Calculated properties

Within PET-OMAD-S (machine-learned potential), TiZrBi (I4/mmm) (remark: without LO-TO splitting) is found to have a top zone-centre optical mode of 232 1/cm.
Within SevenNet-0 (machine-learned potential), InGa₃NAs₃ (Pm) (remark: without LO-TO splitting) is found to have a top zone-centre optical mode of 420 1/cm.
Within HSE, RbSeO₄ (P-1) (lattice fixed to that of KSeO₄) (remark: without LO-TO splitting) is found to have a top zone-centre optical mode of 1002 1/cm.
PbO (Pnma) (at 2 GPa) was studied in LDA (remark: without LO-TO splitting), where its top zone-centre optical mode equals 507 1/cm.
PdTe5 (P2/m) was studied in GGA-PBEsol (remark: without LO-TO splitting), where its top zone-centre optical mode equals 178 1/cm.
Within rev-vdW-DF2, AlOCl (Pmmn) (remark: without LO-TO splitting) is found to have a top zone-centre optical mode of 794 1/cm.
Li₂H₄O₂BrI (Pmm2) (uniaxial [001] strain of +1%) was studied in r2SCAN+D3(BJ) (remark: without LO-TO splitting), where its top zone-centre optical mode equals 3594 1/cm.
Within r²SCAN, Co₂SiGe₂ (P-3m1) (remark: without LO-TO splitting) is found to have a top zone-centre optical mode of 329 1/cm.